{"formula": "zinc oxide", "case": "Pt(Zn) center, charge -1, spin 1/2, about Cs symmetry, nucleus: Zn with 4 O at 1.96 to 1.97 Å, 5.02 Å from the atom with the most spin", "xc": "PBEsol on HSE06 geometries", "remark": "the isotropic part lacks core polarization", "a_iso(⁶⁷Zn) [MHz]": 8.96, "Zn-67 anisotropic HFCC A_dip (A∥ = A_iso + 2A_dip) [MHz]": 0.68}